DFT results

The reaction Ru(tmm)(CO)3 → C7H5O3Ru* + H* (by C-H scission; Ru(tmm)(CO)3 = tricarbonyl(trimethylenemethane)ruthenium) at a full inhibitor layer of 1-hexene (bound by BuCHCH2 → C6H11* + ½ H2; 4.4 per nm²) on bare (0001) face of ruthenium (at a gas pressure of 10 Pa, in a 1.57 nm² simulation cell) was studied in transition-state theory on r2SCAN+rVV10 (remark: not checked against measurements; an unconfirmed saddle; the inhibitors move aside, over an unknown barrier; with estimated vibrations), where its lg(k/s⁻¹) for the reaction starting from the adsorbed state, 250 °C equals -6.8.

Within transition-state theory on rev-vdW-DF2//r2SCAN+rVV10, the reaction Hf(NMe2)4 → Hf(NMe2)3* + NMe2* (Hf(NMe2)4 = tetrakis(dimethylamido)hafnium) at a full inhibitor layer of aniline (bound by aniline → C6H6N* + ½ H2; 3.7 per nm²), less one molecule per cell, on bare Cu(110) (1.08 nm² cell, gas at 10 Pa) (remark: not checked against measurements; with estimated vibrations) is found to have a lg(k/s⁻¹) for the reaction starting from the adsorbed state, 250 °C of 3.9.

The reaction O-[C3H9Si]* + GaMe3 → O-GaMe2* + [C3H9Si]Me (GaMe3 = trimethylgallium) at a full inhibitor layer of (dimethylamino)trimethylsilane (bound by SiMe3(NMe2) + H* → SiC3H9* + C2H7N; 2.5 per nm²), less one molecule per cell, on amorphous HfO2 with 6.7 OH/nm² (at a gas pressure of 10 Pa, in a 1.19 nm² simulation cell) was studied in transition-state theory on HSE06-D3(BJ)//r2SCAN+rVV10 (remark: not checked against measurements; one patch of a glass that a learned potential made; with estimated vibrations), where its lg(k/s⁻¹) for the reaction starting from the adsorbed state, 250 °C equals -10.4.

Within transition-state theory on rev-vdW-DF2//r2SCAN+rVV10, the reaction [C4H9S]* + TiI4 → I* + [C4H9S]TiI3* at a full inhibitor layer of butanethiol (bound by BuSH → C4H9S* + ½ H2; 5.6 per nm²), less one molecule per cell, on bare (100) face of TiN (at a gas pressure of 10 Pa, in a 1.78 nm² simulation cell) (remark: not checked against measurements; from a constrained structure, not a true saddle; the reference layer relaxed to a lower form; the top is only an upper limit; the top may be a constrained point on the way into the layer; the top of the way in, as none of the reaction's own was located; with estimated vibrations) is found to have a lg(k/s⁻¹) for the reaction starting from the adsorbed state, 400 °C of -7.5.

Within transition-state theory on HSE06-D3(BJ)//r2SCAN+rVV10, the reaction Si-H* + Hf(MeCp)2Me(OMe) → Si-Hf(MeCp)2(OMe)* + CH4 (Hf(MeCp)2Me(OMe) = methoxo(methyl)bis(methylcyclopentadienyl)hafnium) on low-cristobalite SiO2(101) carrying 4.9 Si-H moieties per nm² (at a gas pressure of 10 Pa, in a 1.63 nm² simulation cell) (remark: r2SCAN+rVV10 missed its lab check on sticking probabilities; with estimated vibrations) is found to have a lg(k/s⁻¹) for the reaction starting from the adsorbed state, 250 °C of -7.0.

Within transition-state theory on rev-vdW-DF2//r2SCAN+rVV10, the reaction [C2H5O]* + Ru(tmm)(CO)3 → [C2H5O]Ru(tmm)(CO)2* + CO (Ru(tmm)(CO)3 = tricarbonyl(trimethylenemethane)ruthenium) at a full inhibitor layer of ethanol (bound by EtOH → C2H5O* + ½ H2; 6.7 per nm²) on bare W(110) (1.48 nm² cell, gas at 10 Pa) (remark: not checked against measurements; from a constrained structure, not a true saddle; with estimated vibrations) is found to have a lg(k/s⁻¹) for the reaction starting from the adsorbed state, 250 °C of -40.4.